{"formula": "germanium dangling bond back-bonded to three germanium atoms near the interface of HfO2 with Ge(001)", "case": "0.7 Å into the Ge from interface 2, the lower (001) face of Ge against HfO2, total charge 0, reaction: among the atoms of Ge• + HCl, a step that breaks Ge-Ge, Hf-O and O-H and forms Ge-H and Hf-Cl", "xc": "DFT-r2SCAN", "remark": "one path at one site in one model; a more direct path may be much lower; the start was held apart, and is no minimum; the end is hardly a minimum; more than one step, with one saddle converged; the products have a lower arrangement; r2SCAN's zero-point terms may not suit the hybrids; only H's modes are counted, with one too many at the saddle; not checked against measurements", "ZPE correction to the forward barrier (H) [eV]": -0.104, "change in forward barrier height due to zero-point energy, deuterated [eV]": -0.074, "zero-point contribution to the barrier of the back reaction with hydrogen [eV]": 0.000, "zero-point shift of the backward barrier, ²H [eV]": 0.000, "ΔE_ZPE (reaction, H) [eV]": -0.104, "ZPE(final state) − ZPE(initial state), D isotope [eV]": -0.074}
{"formula": "interstitial H atom close to the interface of amorphous HfO2 with single-layer MoS2", "case": "site 0.3 Å deep in the MoS2 monolayer from interface 1, bound to 1 O (charge +1) or to 1 Hf (charge -1)", "xc": "HSE06+D3(BJ)", "remark": "one site in one model; one charge is only metastable; this method missed its lab check; includes rebonding", "mass-weighted displacement ΔQ between charge states +1 and 0 [amu^½ Å]": 5.3}
{"formula": "acid hydrolysis of the Si–O bond in SiF3-OHf(OH)3 (hafnium silicate cluster model) with H3O⁺ in aqueous solution", "case": "associative pathway, 3 additional explicit waters, etchant concentration 1 mol/L", "xc": "ωB97M-V/SMD//B3LYP-D4", "remark": "this method missed its lab check; the change with temperature is unreliable; the metal has fewer neighbors than in many solids, so may react far more easily than its film; the metal may hold too few waters; forms with a further bridge, which can be much lower, were left out", "Gibbs free energy barrier at 80 °C (largest rise from the reactants or any preceding minimum) [kJ/mol]": 47.0, "log10 of the Eyring rate constant per bond (s⁻¹) at 80 °C and 1 M etchant": 5.9, "Gibbs free energy barrier at 160 °C (largest rise from the reactants or any preceding minimum) [kJ/mol]": 49.2, "log10 of the Eyring rate constant per bond (s⁻¹) at 160 °C and 1 M etchant": 7.0}
{"formula": "θ-TaN", "sg": "P-6m2", "case": "Zr migration by the vacancy mechanism, path: the lowest for long-range travel, on Ta's site, paired with a vacancy of Ta", "xc": "RPBE", "remark": "a rival form or path lies close; not checked against measurements", "ΔV_m (> 0 if the migration barrier rises under compression) [Å^3]": 3.4, "biaxial strain sensitivity of the activation energy for migration, (001) plane, tension positive [meV/%]": -198, "smallest signed change in migration barrier per unit tensile strain over all orientations, uniaxial stress along [100] [meV/%]": -128, "(∂E_m/∂ε)_max over orientations, uniaxial stress along [100], tension positive [meV/%]": 35}
{"formula": "tantalum (Ta)", "sg": "Im-3m", "case": "B bound to a monovacancy, equilibrium vacancies, 1 bar B2H6 + 1 bar H2, compound formation excluded", "xc": "DFT-r2SCAN", "remark": "not checked against measurements; beyond the dilute limit, so only a formal value", "log10 of the boron solubility (atoms per host atom) at 800 °C": -0.9}
{"formula": "elementary step Ru(CH3CH(CH2)CH3)F4* → Ru(CH3C(CH2)CH3)F4* + H* on the mixed Al/Ru termination of RuAl(110)", "xc": "rev-vdW-DF2", "d_TS(C-H), breaking bond [Å]": 1.80, "transition-state imaginary-mode wavenumber with immobile slab atoms, sign dropped [1/cm]": 472, "q_ads(TS), net Bader charge [e]": -2.23, "ZPE difference between transition state and initial state [eV]": -0.19}
{"formula": "amorphous In-Ga oxide (In:Ga = 1:2)", "case": "Ga atom (neighbours O at 1.83, 1.83 and 1.91 Å; nearest metal Ga at 2.68 Å; 4.28 Å from the defect) with the most spin in its sphere at an O vacancy holding one H (charge 0; as H on metal; the missing O was bonded to 4 Ga; nearest metals Ga at 1.7 Å, Ga at 2.0 Å, Ga at 2.1 Å, Ga at 2.1 Å and Ga at 3.3 Å)", "xc": "HSE06 on r2SCAN geometries", "remark": "a learned potential made the glass; this form is never the stable one in HSE06", "site-projected s spin magnetisation (PAW sphere) [electrons]": 0.084, "p spin population ρ_p inside the atom's PAW sphere [electrons]": 0.102, "local d spin magnetization in the PAW sphere [electrons]": 0.019}
{"formula": "alpha-Al2O3", "sg": "R-3c", "case": "Ga on Al's site next to Mg on Al's site, charge +1, spin 1, about C1 symmetry, nucleus: Mg with 6 O at 1.94 to 2.34 Å, part of the defect, 2.34 Å from the atom with the most spin", "xc": "r2SCAN on HSE06 geometries", "remark": "the isotropic part lacks core polarization", "A_iso(²⁵Mg) [MHz]": 1.03, "²⁵Mg axial hyperfine parameter b (A∥ = a + 2b) [MHz]": -0.26}